Relaxed structures from a DFT study of the aqueous oxidation of the Si-Si bond of SiH(SiH3)F-SiH3 (a cluster model of silicon) by peracetic acid with HF; 3 further explicit waters, its parts already together, multistep oxidation

They can include metastable forms and fragments. Learned potentials proposed many of the starting structures.

The reactants' complex (2 C, 2 F, 18 H, 6 O and 3 Si atoms, singlet), relaxed in B3LYP-D4 in a continuum of water:
31
pbc="F F F"
F -2.623 -1.253 2.504
Si -1.109 -0.789 1.989
Si -0.147 -2.824 1.304
Si -0.084 0.202 3.859
O 1.117 -0.287 -1.571
O -0.064 -1.08 -1.67
C -1.186 -0.366 -1.92
C -2.369 -1.276 -2.028
O -1.211 0.844 -2.018
F 1.12 2.918 0.769
O 1.256 0.249 0.992
O 2.514 1.816 -2.957
O 0.507 2.947 -1.529
H -1.415 0.164 0.9
H -0.981 -3.472 0.259
H 1.238 -2.665 0.8
H -0.114 -3.727 2.488
H -0.916 -0.021 5.073
H 1.251 -0.408 4.094
H 0.087 1.666 3.67
H -0.118 2.196 -1.667
H -2.98 -1.137 -1.122
H -2.969 -0.973 -2.898
H -2.073 -2.329 -2.109
H 1.266 1.235 1.017
H 2.103 -0.036 1.371
H 1.187 -0.102 -0.576
H 0.852 2.946 -0.255
H 2.109 0.945 -2.777
H 1.297 2.687 -2.073
H 2.454 1.927 -3.919

The products' complex (2 C, 2 F, 18 H, 6 O and 3 Si atoms, singlet), relaxed in B3LYP-D4 in a continuum of water:
31
pbc="F F F"
F -2.561 1.592 -2.59
Si -1.693 1.051 -1.308
Si -1.236 -1.207 -1.761
Si 0.257 3.16 -0.22
O -0.373 2.036 -1.276
O -0.251 0.016 0.87
C -0.769 -0.332 1.936
C -1.69 0.553 2.719
O -0.584 -1.523 2.458
F 2.901 -2.532 -0.18
O 2.018 0.963 -2.491
O 2.3 -0.242 -0.083
O 0.642 -3.337 1.057
H -2.564 1.331 -0.149
H 0.216 -1.492 -1.775
H -1.907 -2.044 -0.737
H -1.801 -1.556 -3.093
H 0.536 4.39 -0.995
H 1.513 2.64 0.359
H -0.732 3.44 0.845
H -0.043 -2.149 1.863
H -1.518 1.605 2.463
H -1.572 0.385 3.798
H -2.726 0.289 2.447
H 0.847 -4.078 1.648
H 1.493 -3.11 0.616
H 1.89 0.336 -3.22
H 2.647 -1.496 -0.163
H 1.135 1.35 -2.334
H 2.239 0.164 -0.99
H 1.383 -0.205 0.283

An intermediate (2 C, 2 F, 18 H, 6 O and 3 Si atoms, singlet), relaxed in B3LYP-D4 in a continuum of water:
31
pbc="F F F"
F 1.622 0.321 -3.287
Si 0.82 0.26 -1.743
Si 0.862 2.603 -1.53
Si -1.111 -0.788 -2.598
O 0.118 0.077 0.13
O -1.199 0.631 0.256
C -1.362 1.351 1.374
C -2.728 1.961 1.431
O -0.495 1.49 2.22
F 1.938 -1.865 2.811
O 2.008 0.499 2.515
O 0.076 -2.246 1.037
O 0.781 -3.779 -0.912
H 1.885 -0.564 -1.11
H 0.175 3.145 -0.329
H 2.275 3.079 -1.481
H 0.24 3.24 -2.726
H -0.773 -1.638 -3.775
H -1.807 -1.653 -1.607
H -2.099 0.223 -3.072
H 0.016 -4.042 -1.45
H -3.385 1.571 0.644
H -3.161 1.77 2.423
H -2.616 3.05 1.309
H 2.272 0.957 3.33
H 1.095 0.828 2.301
H 0.361 -2.864 0.274
H 0.796 -2.24 1.729
H 1.982 -0.816 2.709
H 0.051 -1.262 0.649
H 1.363 -3.299 -1.524
